DFT results

Compound & Theory & Result \\
\hline
BCl + H$_3$C–SiH$_3$ insertion reaction & CCSD(T) (Psi4, basis: jun-cc-pV(T+d)Z) & barrier to insertion 104.34 kJ/mol; net energy change from reactants to products -237.02 kJ/mol; S–T gap of the attacking species 243.07 kJ/mol \\
SiH(OH) + H$_3$Si–SiH$_2$Cl insertion reaction & HSE06 (PySCF) & barrier to insertion 5.09 kJ/mol; net energy change from reactants to products -175.85 kJ/mol; S–T gap of the attacking species 140.60 kJ/mol \\
CF(OH) + H$_3$C–SiH$_3$ insertion reaction & CCSD(T) at the basis limit & barrier to insertion 105.09 kJ/mol; net energy change from reactants to products -170.35 kJ/mol; S–T gap of the attacking species 242.77 kJ/mol \\
AlCl + H$_3$Si–SnH$_3$ insertion reaction & ωB97M-V (PySCF, basis: jun-cc-pV(Q+d)Z) & barrier to insertion 102.26 kJ/mol; net energy change from reactants to products -61.36 kJ/mol; S–T gap of the attacking species 318.81 kJ/mol \\
Ga(OH) + H$_3$Si–SnH$_3$ insertion reaction & MP2 (PySCF) & barrier to insertion 127.54 kJ/mol; net energy change from reactants to products -36.42 kJ/mol \\
the insertion of SiHCl into H3Si-SiH2OH & OrbMol (a learned potential, on PBE0 structures) & barrier to insertion 8.56 kJ/mol; net energy change from reactants to products -178.94 kJ/mol; S–T gap of the attacking species 157.89 kJ/mol \\
Al(SH) + H$_3$Si–SiH$_3$ insertion reaction & r2SCAN (Psi4) & barrier to insertion 77.76 kJ/mol; S–T gap of the attacking species 191.61 kJ/mol \\
AlCl + H$_3$Si–SiH$_2$OH insertion reaction & CCSD(T) at the basis limit & barrier to insertion 96.13 kJ/mol; net energy change from reactants to products -61.36 kJ/mol; S–T gap of the attacking species 290.86 kJ/mol \\
In(SH) + H$_3$Si–SiH$_3$ insertion reaction & CCSD(T) (PySCF, basis: jun-cc-pV(T+d)Z, threshold: 3e-05) & barrier to insertion 165.37 kJ/mol; net energy change from reactants to products -7.91 kJ/mol; S–T gap of the attacking species 260.82 kJ/mol \\
CHF + H$_3$C–SiH$_3$ insertion reaction & OrbMol (a learned potential, on PBE0 structures) & barrier to insertion 17.68 kJ/mol; net energy change from reactants to products -324.17 kJ/mol; S–T gap of the attacking species 65.71 kJ/mol \\
the insertion of B(OH) into H3C-SnH3 & CCSD(T) at the basis limit & barrier to insertion 95.62 kJ/mol; net energy change from reactants to products -230.66 kJ/mol; S–T gap of the attacking species 299.75 kJ/mol \\
GeH(CH$_3$) + H$_3$Si–SiH$_3$ insertion reaction & HSE06 (Psi4) & barrier to insertion 12.74 kJ/mol; net energy change from reactants to products -170.74 kJ/mol; S–T gap of the attacking species 113.47 kJ/mol \\